crystal & space group & case & theory & result \\
\hline
monoclinic Ga$_8$ScCa & C2/m & - & PBEsol & cell volume per atom 19.1 A^3/atom \\
tetragonal Sn$_2$Pd$_2$Eu & P4/nmm & biaxial ε$_∥$ = +1.5%, (100) plane & PET-OMat-S (machine-learned potential) & energy relative to the unstrained structure 2.752 meV/atom; mean in-plane stress (negative in compression) 1.261 GPa \\